Computed values

We ran TASK on r2SCAN geometries on 4H-SiC:N (P63mc, [N] = 3.0×10²¹ cm⁻³, 6.25% of Si sites) (periodic array of neutral dopants, site beside 4 C (quasi-cubic), at the undoped r2SCAN lattice, site symmetry m, no spin-orbit coupling) (remark: not checked against measurements; another form is close in energy, and other methods may prefer it; the valence band edge is ill-defined) and found that its computed mean energy of the lowest minority-spin impurity band in the gap (above the valence band edge) is 0.17 eV, its computed bottom of the lowest minority-spin impurity band in the gap (above the valence band edge) is -0.64 eV, its computed top of the lowest minority-spin impurity band in the gap (above the valence band edge) is 0.73 eV, its degree of occupation of the lowest minority-spin impurity band in the forbidden gap is 100 %, its share on N of the lowest minority-spin impurity band in the gap is 12 % and its lowest minority-spin in-gap IB weight on N's neighbors is 40 %.

When 4H-SiC (P63mc) with Ga on 2.78% of the C sites (1.3×10²¹ cm⁻³) (periodic array of neutral dopants, site beside 4 Si (hexagonal), at the undoped r2SCAN lattice, site symmetry 3m, no spin-orbit coupling) is calculated with r2SCAN (remark: not checked against measurements; another form is close in energy, and other methods may prefer it; the valence band edge is ill-defined), the computed mean energy of the lowest minority-spin impurity band in the gap (above the valence band edge) is 0.61 eV, the computed bottom of the lowest minority-spin impurity band in the gap (above the valence band edge) is 0.46 eV, the computed top of the lowest minority-spin impurity band in the gap (above the valence band edge) is 0.69 eV, the degree of occupation of the lowest minority-spin impurity band in the forbidden gap is 100 %, the share on Ga of the lowest minority-spin impurity band in the gap is 31 % and the lowest minority-spin in-gap IB weight on Ga's neighbors is 27 %.

We ran r2SCAN on 3C-SiC (F-43m) with In on 3.7% of the C sites (1.8×10²¹ cm⁻³) (periodic array of neutral dopants, at the undoped r2SCAN lattice, no spin-orbit coupling) (remark: not checked against measurements) and found that its computed mean energy of the lowest minority-spin impurity band in the gap (above the valence band edge) is 1.32 eV, its computed bottom of the lowest minority-spin impurity band in the gap (above the valence band edge) is 0.88 eV, its computed top of the lowest minority-spin impurity band in the gap (above the valence band edge) is 2.35 eV, its degree of occupation of the lowest minority-spin impurity band in the forbidden gap is 97 %, its share on In of the lowest minority-spin impurity band in the gap is 34 % and its lowest minority-spin in-gap IB weight on In's neighbors is 29 %.

When the 3C polytype of SiC (F-43m) with gallium substituting for 3.7% of the carbon at a dopant density of 1.8×10²¹ cm⁻³ (periodic array of neutral dopants, at the undoped r2SCAN lattice, no spin-orbit coupling) is calculated with r2SCAN (remark: not checked against measurements; the valence band edge is ill-defined), the computed mean energy of the lowest minority-spin impurity band in the gap (above the valence band edge) is 0.61 eV, the computed bottom of the lowest minority-spin impurity band in the gap (above the valence band edge) is 0.15 eV, the computed top of the lowest minority-spin impurity band in the gap (above the valence band edge) is 1.68 eV, the degree of occupation of the lowest minority-spin impurity band in the forbidden gap is 95 %, the share on Ga of the lowest minority-spin impurity band in the gap is 33 % and the lowest minority-spin in-gap IB weight on Ga's neighbors is 29 %.

When 4H-SiC:Bi (P63mc, [Bi] = 1.3×10²¹ cm⁻³, 2.78% of C sites) (periodic array of neutral dopants, site beside 4 Si (hexagonal), at the undoped r2SCAN lattice, site symmetry 3m, no spin-orbit coupling) is calculated with TASK on r2SCAN geometries (remark: not checked against measurements; another form is close in energy, and other methods may prefer it; the valence band edge is ill-defined), the computed mean energy of the lowest minority-spin impurity band in the gap (above the valence band edge) is 0.30 eV, the computed bottom of the lowest minority-spin impurity band in the gap (above the valence band edge) is 0.04 eV, the computed top of the lowest minority-spin impurity band in the gap (above the valence band edge) is 1.02 eV, the degree of occupation of the lowest minority-spin impurity band in the forbidden gap is 100 %, the share on Bi of the lowest minority-spin impurity band in the gap is 29 % and the lowest minority-spin in-gap IB weight on Bi's neighbors is 14 %.

We ran r2SCAN on 4H-SiC (P63mc) with Al on 6.25% of the C sites (3.0×10²¹ cm⁻³) (periodic array of neutral dopants, site beside 4 Si (hexagonal), at the undoped r2SCAN lattice, site symmetry 3m, no spin-orbit coupling) (remark: not checked against measurements; another form is close in energy, and other methods may prefer it) and found that its computed mean energy of the lowest minority-spin impurity band in the gap (above the valence band edge) is 0.49 eV, its computed bottom of the lowest minority-spin impurity band in the gap (above the valence band edge) is -0.18 eV, its computed top of the lowest minority-spin impurity band in the gap (above the valence band edge) is 1.07 eV, its degree of occupation of the lowest minority-spin impurity band in the forbidden gap is 100 %, its share on Al of the lowest minority-spin impurity band in the gap is 20 % and its lowest minority-spin in-gap IB weight on Al's neighbors is 35 %.

When 4H-SiC:Ga (P63mc, 1.56% of C sites, [Ga] = 7.6×10²⁰ cm⁻³) (periodic array of neutral dopants, site beside 4 Si (hexagonal), at the undoped r2SCAN lattice, site symmetry 3m, no spin-orbit coupling) is calculated with r2SCAN (remark: not checked against measurements; another form is close in energy, and other methods may prefer it), the computed mean energy of the lowest minority-spin impurity band in the gap (above the valence band edge) is 0.83 eV, the computed bottom of the lowest minority-spin impurity band in the gap (above the valence band edge) is 0.79 eV, the computed top of the lowest minority-spin impurity band in the gap (above the valence band edge) is 0.85 eV, the degree of occupation of the lowest minority-spin impurity band in the forbidden gap is 100 %, the share on Ga of the lowest minority-spin impurity band in the gap is 30 % and the lowest minority-spin in-gap IB weight on Ga's neighbors is 25 %.

When 4H-SiC (P63mc) with B on 1.56% of the C sites (7.6×10²⁰ cm⁻³) (periodic array of neutral dopants, site beside 4 Si (quasi-cubic), at the undoped r2SCAN lattice, site symmetry 3m, no spin-orbit coupling) is calculated with HSE06 on r2SCAN geometries (remark: not checked against measurements; another form is close in energy, and other methods may prefer it; its carriers are neither clearly free nor bound; the valence band edge is ill-defined), the computed mean energy of the lowest minority-spin impurity band in the gap (above the valence band edge) is 0.070 eV, the computed bottom of the lowest minority-spin impurity band in the gap (above the valence band edge) is -0.06 eV, the computed top of the lowest minority-spin impurity band in the gap (above the valence band edge) is 0.47 eV, the degree of occupation of the lowest minority-spin impurity band in the forbidden gap is 76 %, the share on B of the lowest minority-spin impurity band in the gap is 20 % and the lowest minority-spin in-gap IB weight on B's neighbors is 20 %.